Crystal; Space group; System; Method; Remark; Result
V5Ge; Cmmm; -0.75% isotropic strain within the (100) plane; GGA-PBEsol; -; atomic volume 13.0 Å³/atom
GeSiCSn; I212121; uniaxial strain ε = +1% along [010]; GGA-PBEsol; -; conduction-band effective mass 0.32 m_0
ordered Al0.25Ga0.75SI; Cm; -; rVV10; -; atomic volume 29.7 Å³/atom
Nb12MoW3; I4/mmm; -0.5% biaxial strain in the (001) plane; GGA-PBEsol; -; "electronic DOS in a window of about ±0.4 eV centered on the Fermi energy 1.074 states/eV per atom; total energy per atom referenced to zero strain 1.099 meV atom⁻¹; mean in-plane stress σ∥ (positive = tensile) -1.586 GPa"
Sr6CSeCl6; P4/mmm; -; GAM; -; E_form -1.58 eV/atom
Zr2Ti2IrCu; P4/mmm; -; r2SCAN+SOC; -; electronic DOS in a window of about ±0.2 eV centered on the Fermi energy 0.509 states/eV per atom
inverse Heusler Ti2FeGa; F-43m; uniaxial strain ε = -1.2% along [111]; GGA-PBEsol; -; computed band gap Eg 0.00 eV
C20H16Br2; P-1; -0.8% isotropic strain within the (001) plane; rVV10; -; computed direct band gap 2.957 eV
Ga4Al3As3Sb4; R3m; using the Ga4Al3P3Sb4 cell parameters; DFT-LDA; -; computed band gap Eg 0.00 eV
Zr4PtGa; I422; -; r²SCAN; -; E_form -0.67 eV/atom
Ti4Pd3Pt; Fmm2; -; EAM (force field); -; atomic volume 16.5 Å³/atom
FeCo3Al4; P4/mmm; -; WC; -; "electronic DOS in a window of about ±0.2 eV centered on the Fermi energy 0.517 states/eV per atom; spin polarisation in the vicinity of the Fermi level -34.16 %; largest on-site spin moment 0.344 μB"
BaVNiP2; I-4m2; +2% biaxial strain in (001), no Poisson relaxation; SCAN; -; computed band gap Eg 0.00 eV
Ag2CdGeSe3Te; Cm; -; HSE; -; E_form -0.37 eV/atom
Sc2FeAl4Si2; I4/mmm; -; HSEsol; -; computed band gap Eg 0.00 eV
ordered GeWS1.5Se2.5; P3m1; -; rev-vdW-DF2; -; atomic volume 20.6 Å³/atom
Nb5Ga3C; P63/mcm; -; SevenNet-0 (machine-learned potential); -; "Voigt–Reuss–Hill shear modulus 59.45 GPa; isotropic Young's modulus in the Voigt–Reuss–Hill (VRH) scheme 161.0 GPa; elastic stiffness constant C11 275.5 GPa; elastic stiffness constant C12 146.9 GPa; elastic stiffness constant C13 139.3 GPa; elastic stiffness constant C33 252.4 GPa"
VCoGe2; P4/nmm; -; HSE; -; electronic DOS in a window of about ±0.2 eV centered on the Fermi energy 0.404 states/eV per atom
Cd2Zn3Te2O3; P1; -; GGA-PBEsol; -; B0 80 GPa
Rh4Ni3; Cm; -; r²SCAN; -; total magnetic moment per atom 0.63 μB per atom
AuPd2In2; I4mm; -; PET-OMat-S (machine-learned potential); -; E_form -0.25 eV/atom
TiO2; P42/mnm; on the lattice of NbO2; r²SCAN; -; "average nearest-neighbor distance 1.950 Å; mean Ti-site bond distance (CN = 6) 2.029 Å"
SbAlCl6; C2/m; +0.5% isotropic strain within the (010) plane; rev-vdW-DF2; -; atomic volume 29.3 Å³/atom
RbMnBi; P4/nmm; -; HSE; -; total magnetic moment per atom 0.00 μB per atom
Cd2SiGeP3As; P1; -; DFT-LDA; -; E_form -0.13 eV/atom
BaSrZnP2; Cmc21; -; SevenNet-l3i5 (machine-learned potential); without LO-TO splitting; highest phonon wavenumber at q = 0 (without LO–TO splitting) 253 cm^-1
Ba2SrCu3In9; Fmm2; -; PET-MAD-S 1.6 (machine-learned potential); without LO-TO splitting; highest phonon wavenumber at q = 0 (without LO–TO splitting) 192 cm^-1
TiZn2Al5; C2/m; -1% biaxial strain in the (010) plane; r²SCAN; -; "electronic DOS in a window of about ±0.2 eV centered on the Fermi energy 0.308 states/eV per atom; total energy per atom referenced to zero strain 1.998 meV atom⁻¹; mean in-plane stress σ∥ (positive = tensile) -2.054 GPa"
CaZrSO6; P312; -; r²SCAN; -; "elastic stiffness constant C33 129.3 GPa; elastic stiffness constant C44 42.65 GPa; Poisson's ratio νH in the Hill approximation 0.300; polycrystalline longitudinal elastic wave velocity vl 6.981 km s⁻¹; aggregate shear-wave velocity VS 3.730 km s⁻¹; Debye temperature from elastic constants 540.4 K"
Zr12ScAl5N6; P-62m; -; r²SCAN; -; electronic DOS in a window of about ±0.4 eV centered on the Fermi energy 0.477 states/eV per atom
ordered AgIn0.5Ga0.5O2; P-3m1; -; TASK; -; conduction-band effective mass 0.35 m_0
ordered ZrS0.5Se1.5; P-1; -; r2SCAN+D3(BJ); doubtful; conduction-band effective mass 0.47 m_0